Relaxed structures from a DFT study of La on Zr's site next to W on Hf's site in HfZrO4 (Pc); polar orthorhombic phase, Hf and Zr in alternate (001) planes

They can include metastable forms, forms that only their symmetry keeps from distorting, and reference structures, such as a clean host or a free molecule. Many lattices were held, and may come from another functional. Learned potentials proposed many of the starting structures, and made any amorphous part.

A supercell with the defect (23 Hf, 1 La, 96 O, 1 W and 23 Zr atoms, charge -1, net moment 2 μB), relaxed in HSE06:
144
Lattice="-5.2731 -10.1022 5.0861 -5.25 5.0511 -10.1482 5.2808 -5.0511 -10.1641" pbc="T T T"
La -0.028 -1.274 -17.718
O -1.38 -4.859 -16.51
O -1.438 0.242 -16.394
O -0.773 -2.239 -15.668
Hf -2.427 -6.213 -15.24
Hf 0.221 -3.897 -15.189
Hf -2.45 -1.172 -15.175
O -3.809 -5.226 -13.967
O -1.177 -4.863 -13.961
O -3.833 -0.171 -13.951
O -1.176 0.19 -13.924
O -4.552 -7.904 -13.41
O -1.899 -7.208 -13.444
O -4.551 -2.871 -13.423
O 0.738 -2.899 -13.391
O -1.969 -2.126 -13.289
Zr -2.734 -8.868 -12.657
Zr -5.409 -6.23 -12.665
Zr -0.129 -6.237 -12.68
Zr -2.781 -3.866 -12.671
Zr 2.523 -3.88 -12.669
Zr -0.133 -1.19 -12.685
Zr -2.772 1.192 -12.683
O -1.345 -9.906 -11.412
O -4.043 -5.2 -11.408
O 1.243 -5.237 -11.417
O -1.388 -4.862 -11.41
O 3.886 -4.922 -11.437
O -4.003 -0.205 -11.414
O -1.381 0.189 -11.392
O -3.896 -10.142 -11.293
O -3.359 -7.811 -10.879
O -0.718 -7.249 -10.885
O 1.947 -2.873 -10.857
O -5.971 -2.201 -10.874
O -3.353 2.207 -10.942
O -5.969 -7.218 -10.842
O -3.336 -2.878 -10.834
O -0.675 -2.201 -10.845
Hf -2.435 -11.255 -10.154
Hf 0.195 -8.932 -10.162
Hf 2.831 -6.25 -10.152
Hf -2.412 -1.208 -10.167
W -5.011 1.091 -10.168
Hf -5.077 -8.891 -10.106
Hf -2.438 -6.199 -10.136
Hf -5.085 -3.872 -10.131
Hf 0.207 -3.891 -10.144
O 3.98 -4.768 -8.955
O -1.202 -9.933 -8.893
O 1.409 -5.268 -8.891
O -3.829 -5.236 -8.881
O -6.459 -4.864 -8.873
O -1.191 -4.862 -8.881
O -3.84 -0.311 -8.92
O -6.445 0.185 -8.925
O -1.191 0.172 -8.883
O -3.824 -10.296 -8.835
O -4.417 1.991 -8.572
O -1.922 -12.303 -8.366
O 3.218 -7.295 -8.411
O 0.722 -2.881 -8.353
O 0.646 -7.963 -8.342
O -4.55 -7.92 -8.317
O -7.176 -7.226 -8.345
O -1.937 -7.223 -8.342
O -4.573 -2.906 -8.306
O -7.186 -2.168 -8.348
O -1.914 -2.182 -8.338
Zr -0.156 -11.295 -7.612
Zr -2.776 -8.922 -7.589
Zr 2.45 -8.932 -7.625
Zr -5.418 -6.225 -7.601
Zr -0.15 -6.244 -7.609
Zr -8.05 -3.856 -7.595
Zr -2.782 -3.863 -7.603
Zr 2.501 -3.891 -7.622
Zr -5.411 -1.18 -7.623
Zr -0.132 -1.202 -7.608
Zr -2.759 1.126 -7.65
O -4.035 -10.294 -6.305
O 1.214 -10.289 -6.337
O -1.409 -9.931 -6.328
O -9.302 -5.224 -6.32
O -4.04 -5.237 -6.324
O 1.217 -5.231 -6.337
O -6.672 -4.863 -6.322
O -1.412 -4.876 -6.338
O -4.011 -0.184 -6.345
O -1.396 0.18 -6.321
O -3.434 2.277 -5.921
O -0.728 -12.309 -5.805
O -3.349 -7.914 -5.781
O 1.892 -7.898 -5.804
O -0.729 -7.253 -5.79
O -5.979 -7.249 -5.793
O -3.337 -2.861 -5.783
O -8.619 -2.821 -5.811
O 1.9 -2.832 -5.813
O -5.975 -2.186 -5.788
O -0.722 -2.205 -5.813
Hf 0.189 -13.969 -5.057
Hf -5.079 -8.93 -5.067
Hf 0.185 -8.924 -5.071
Hf -7.702 -6.23 -5.066
Hf -2.449 -6.224 -5.071
Hf -5.075 -3.867 -5.065
Hf 0.192 -3.873 -5.088
Hf -2.428 -1.184 -5.066
Hf -2.449 -11.285 -5.047
O -8.968 -5.099 -3.853
O -3.834 -10.282 -3.797
O -1.196 -9.916 -3.806
O -3.81 -5.224 -3.806
O -6.406 -4.881 -3.799
O -1.19 -4.875 -3.828
O -3.805 -0.182 -3.807
O -1.176 0.158 -3.806
O -4.562 -7.926 -3.267
O -7.193 -7.231 -3.267
O -1.933 -7.227 -3.264
O -4.555 -2.86 -3.275
O 0.72 -2.859 -3.32
O -1.914 -2.191 -3.272
O -1.942 -12.246 -3.231
Zr -2.79 -8.915 -2.52
Zr -5.409 -6.24 -2.527
Zr -0.161 -6.229 -2.543
Zr -2.776 -3.867 -2.531
Zr -0.132 -1.219 -2.5
O -4.02 -5.247 -1.255
O -1.389 -4.877 -1.283
O -4.052 -10.278 -1.247
O -1.425 -9.909 -1.244
O -3.362 -7.902 -0.713
O -6.008 -7.255 -0.711
O -3.385 -2.857 -0.745
O -0.712 -2.262 -0.685
Hf -2.466 -11.279 0.011
Hf -5.091 -8.928 0.02
Hf -2.44 -6.218 -0.006
O -3.828 -10.274 1.277
O -3.847 -5.249 1.259
O -4.573 -7.922 1.813
